Computed values

Formula; System; Method; Remark; Electronic energy of the product complex relative to the isolated reactants [kJ mol⁻¹]
aqueous-phase Si–N bond breaking by H3PO4 in silicon nitride modeled by the Si(OH)2F-NHSiH3 cluster; associative attack at 1 molar etchant, with 3 more water molecules included explicitly; ωB97M-V/SMD//B3LYP-D4; this method missed its lab check; -105.6
HF-mediated hydrolytic cleavage of the Si–F bond of Si(OH)F2-F in water; associative attack at 1 molar etchant, with 3 more water molecules included explicitly; ωB97M-V/SMD//B3LYP-D4; this method missed its lab check; -29.8
aqueous Si(OH)2F-OSi(OH)3 + HF + H3O⁺ reaction (Si–O cleavage, SiO2 cluster model); 3 extra explicit H2O, [preassociated etchant] = 1 M, associative mechanism; ωB97M-V/SMD//B3LYP-D4; this method missed its lab check; -64.7
breaking of the Ge-O bond in a cluster model of GeO2, Ge(OH)3-OGeH3, on reaction with H3PO4 in the aqueous phase; associative attack at 1 molar etchant, with 3 more water molecules included explicitly; ωB97M-V/SMD//B3LYP-D4; this method missed its lab check; -51.9
the aqueous cleavage of the Si-Ge bond of SiH2(GeH3)-GeH3 (a cluster model of SiGe) by HF; 3 further explicit waters, etchant at 1 mol/L, associative path; ωB97M-V/SMD//B3LYP-D4; this method missed its lab check; -79.8
aqueous cleavage of the Si-O bond of SiF2-O in the ring SiF2O(SiH2O)4 (a cluster model of SiO2) by H3PO4; associative attack at 1 molar etchant, with 3 more water molecules included explicitly; ωB97M-V/SMD//B3LYP-D4; this method missed its lab check; -30.8
the aqueous cleavage of the Ge-Si bond of GeH(OH)2-SiH3 (a cluster model of SiGe) by HF; 3 further explicit waters, etchant at 1 mol/L, associative path; ωB97M-V/SMD//B3LYP-D4; this method missed its lab check; -66.7
splitting of the Si–Si bond of the SiGe model cluster SiH(GeH3)(SiH3)-SiH3 in water with OH⁻ as the etching species; associative attack at 1 molar etchant, with 3 more water molecules included explicitly; ωB97M-V/SMD//B3LYP-D4; this method missed its lab check; -117.4